Computed values

Cl3 H2 Ti1 [No. 194] | r2SCAN+U+rVV10 | electron band mass: 12.00 m₀
Cd1 Cu1 Rb1 Se2 [No. 67] | r2SCAN+rVV10 | electron band mass: 0.30 m₀
pyrochlore Tl2Ge2O7 | r2SCAN | electron band mass: 0.14 m₀
Cd1 K2 Sn1 [No. 63] | r2SCAN | electron band mass: 0.54 m₀
Cd2 O14 P4 Si1 [No. 15] | r2SCAN | electron band mass: 0.57 m₀
Cl1 Cs1 H1 I1 [No. 6] | r2SCAN+rVV10 | electron band mass: 0.50 m₀
Ca1 Cl6 K4 [No. 167] | r2SCAN+rVV10 | electron band mass: 0.47 m₀
C32H16Cl2GeN8 [No. 2] | r2SCAN+rVV10 | electron band mass: 2.60 m₀
Ba1 Cs3 O8 P2 [No. 12] | r2SCAN | electron band mass: 1.70 m₀
Li4CeY3S8 [R-3m] | r2SCAN | electron band mass: 0.59 m₀
Ca4 Ir1 O6 [No. 167] | HSE06 | electron band mass: 3.40 m₀
Ni1 O4 Sn1 Zn1 [No. 74] | r2SCAN+U | electron band mass: 0.28 m₀